Simulation summary

orthorhombic LiAlOs2O8 (Cmmm) by r²SCAN -> ρ_calc 7.44 g/cm³, E_coh 5.35 eV per atom, DOS(E_F) 0.17 per eV per atom
Cs2Co2O5 (R-3m) by r²SCAN+rVV10 -> ρ_calc 3.74 g/cm³, formation energy with respect to competing phases 118 meV per atom, E_coh 4.21 eV per atom
rhombohedral Zn2VMoO6 (R3) by r²SCAN -> ρ_calc 5.95 g/cm³, formation energy with respect to competing phases 94 meV per atom, E_coh 5.03 eV per atom, DOS(E_F) 0.23 per eV per atom
orthorhombic Cd(OH)2 (Pmn21) by r²SCAN+D3 -> ρ_calc 5.03 g/cm³, formation energy with respect to competing phases 22 meV per atom; vs lab value: Cd(OH)2 (hexagonal, P-3m1): density 4.79 g/cm³
triclinic La2Ti3Si2O13 (P1) by r²SCAN -> ρ_calc 4.77 g/cm³, formation energy with respect to competing phases 77 meV per atom, E_coh 6.75 eV per atom
Rb9K28Cl37 (P-4m2) by r²SCAN+rVV10 -> ρ_calc 2.04 g/cm³, formation energy with respect to competing phases 50 meV per atom, E_coh 3.34 eV per atom
monoclinic Na2WO4 (P2/c) by PBE -> ρ_calc 4.50 g/cm³, formation energy with respect to competing phases 108 meV per atom, E_coh 5.36 eV per atom
triclinic Cs3BO3 (P-1), without spin polarization by PBE -> ρ_calc 4.12 g/cm³, E_coh 4.38 eV per atom
cubic Li2AuSb (F-43m) by r²SCAN -> ρ_calc 7.85 g/cm³, formation energy with respect to competing phases 6 meV per atom, E_coh 2.86 eV per atom, DOS(E_F) 0.05 per eV per atom
monoclinic MgNb3O6 (C2/m) by r²SCAN -> ρ_calc 5.69 g/cm³, formation energy with respect to competing phases 49 meV per atom, E_coh 6.51 eV per atom, DOS(E_F) 0.21 per eV per atom
tetragonal ZnBe2N2 (P42/nmc) by r²SCAN -> ρ_calc 4.41 g/cm³, formation energy with respect to competing phases 4 meV per atom, E_coh 4.55 eV per atom
trigonal SbSeI (P3m1) by r²SCAN+rVV10 -> ρ_calc 5.53 g/cm³, formation energy with respect to competing phases 47 meV per atom, E_coh 2.64 eV per atom; vs lab value: SbSeI (Pnma): density 5.88 g/cm³ (298 K, X-ray)
orthorhombic UVO5 (P2221) by r²SCAN+rVV10 -> ρ_calc 6.70 g/cm³, formation energy with respect to competing phases -18 meV per atom, E_coh 6.64 eV per atom; vs lab value: UVO5 (Pbcm): density 6.71 g/cm³ (single crystal, X-ray diffraction)
Sr2HfZrO6 (Fm-3m) by PBE -> ρ_calc 6.23 g/cm³, formation energy with respect to competing phases 44 meV per atom, E_coh 6.72 eV per atom
ThNbN3 (Pnma) by PBE -> ρ_calc 9.21 g/cm³, formation energy with respect to competing phases -110 meV per atom, E_coh 7.16 eV per atom
trigonal Cs2AgFeBr6 (P-3m1) by r²SCAN+rVV10 -> ρ_calc 4.76 g/cm³, formation energy with respect to competing phases 13 meV per atom, E_coh 3.09 eV per atom
hexagonal ScZrB4 (P6/mmm) by r²SCAN -> ρ_calc 4.88 g/cm³, formation energy with respect to competing phases 8 meV per atom, E_coh 6.73 eV per atom, DOS(E_F) 0.23 per eV per atom
LaAu2 (P6/mmm) by r²SCAN -> ρ_calc 12.14 g/cm³, formation energy with respect to competing phases -50 meV per atom, E_coh 4.48 eV per atom, DOS(E_F) 0.72 per eV per atom
Mn2FeNi4Al (P4/mmm) by r²SCAN -> ρ_calc 7.37 g/cm³, formation energy with respect to competing phases 57 meV per atom, E_coh 4.46 eV per atom, DOS(E_F) 0.75 per eV per atom
hexagonal Ti6AlSn (P-6m2) by PBE -> ρ_calc 5.16 g/cm³, formation energy with respect to competing phases 11 meV per atom, E_coh 5.07 eV per atom, DOS(E_F) 0.78 per eV per atom
monoclinic ZnIn2S4 (P21) by r²SCAN+rVV10 -> ρ_calc 4.10 g/cm³, formation energy with respect to competing phases 112 meV per atom, E_coh 3.48 eV per atom; vs lab value: ZnIn2S4 ((III)a layered polytype, R3m): density 4.42 g/cm³
rhombohedral PdPt2Te4 (R-3m) by r²SCAN+rVV10 -> ρ_calc 10.17 g/cm³, formation energy with respect to competing phases 50 meV per atom, E_coh 4.18 eV per atom, DOS(E_F) 0.31 per eV per atom
L12 FePd3 by PBE -> ρ_calc 10.58 g/cm³, E_coh 4.11 eV per atom, DOS(E_F) 0.66 per eV per atom
tetragonal CdMn2O4 (I41/amd) by r²SCAN+rVV10 -> ρ_calc 5.77 g/cm³, formation energy with respect to competing phases -13 meV per atom, E_coh 4.72 eV per atom